Simulation summary

Formula; Symmetry; Case; Theory; Result
W7Mo; C2/m; -2.4% biaxial strain in the (001) plane; EAM (force field); "elastic strain energy 32.90 meV/atom; avg. in-plane stress (+ = tension) -14.17 GPa"
In4Te2SeS; P3m1; +1% uniaxial strain along [11-20]; PBE+D3; "elastic strain energy 0.421 meV/atom; stress along the uniaxial loading direction (positive for tension) 0.436 GPa"
Ni2PtPd; C2/m; -2% biaxial strain in the (001) plane; SevenNet-0 (machine-learned potential); "elastic strain energy 7.825 meV/atom; avg. in-plane stress (+ = tension) -4.838 GPa"
W2MoN3; Amm2; +2% biaxial strain in the (001) plane; MACE-MPA-0 (machine-learned potential); "elastic strain energy 20.21 meV/atom; avg. in-plane stress (+ = tension) 15.82 GPa"
Mg2GeSnO6; Cc; +1.5% biaxial strain in the (100) plane; GGA-PBE; "elastic strain energy 2.189 meV/atom; avg. in-plane stress (+ = tension) 1.980 GPa"
Pb7Bi4Se13; C2/m; +0.5% uniaxial strain along [100]; GFN1-xTB (tight binding); "elastic strain energy 0.095 meV/atom; stress along the uniaxial loading direction (positive for tension) 0.227 GPa"
IrCoSi2; P2_1; +1.2% uniaxial strain along [001]; PET-OMAD-S (machine-learned potential); "elastic strain energy 0.730 meV/atom; stress along the uniaxial loading direction (positive for tension) 1.639 GPa"
NaNbO3; R3c; +1.6% biaxial strain in the (0001) plane; PET-OMat-S (machine-learned potential); "elastic strain energy 4.218 meV/atom; avg. in-plane stress (+ = tension) 3.201 GPa"
RuNbO4; Cmmm; +0.8% uniaxial strain along [100]; MACE-MPA-0 (machine-learned potential); "elastic strain energy 0.582 meV/atom; stress along the uniaxial loading direction (positive for tension) 2.006 GPa"
1T-HfSe2; -; -3% biaxial strain in the (0001) plane, other dimensions held; PBE+D3(BJ); "elastic strain energy 21.75 meV/atom; avg. in-plane stress (+ = tension) -4.385 GPa"
Pb3Sn3S5Se; Cm; -1.5% biaxial strain in the (001) plane; DFT-LDA; "elastic strain energy 3.848 meV/atom; avg. in-plane stress (+ = tension) -1.712 GPa"
HfSnO4; Cmmm; +0.8% biaxial strain in the (001) plane; GGA-PBEsol; "elastic strain energy 1.481 meV/atom; avg. in-plane stress (+ = tension) 2.705 GPa"
Ga6Te3Se2S; -; sheet, +6% uniaxial strain along a shortest lattice vector, other dimensions held; r2SCAN meta-GGA; "elastic strain energy 24.04 meV/atom; uniaxial stress as force per unit width (positive for tension) 3.629 N/m"
Ce2CoAgIn; Pmc2_1; +2% biaxial strain in the (100) plane, other dimensions held; MACE-MPA-0 (machine-learned potential); "elastic strain energy 7.590 meV/atom; avg. in-plane stress (+ = tension) 2.506 GPa"
B1 CdS; -; +1.5% biaxial strain in the (001) plane; r2SCAN meta-GGA; "elastic strain energy 3.484 meV/atom; avg. in-plane stress (+ = tension) 2.015 GPa"
Sr2MgWO6; I4/m; +1.6% uniaxial strain along [001], other dimensions held; PET-OMat-S (machine-learned potential); "elastic strain energy 2.191 meV/atom; stress along the uniaxial loading direction (positive for tension) 3.328 GPa"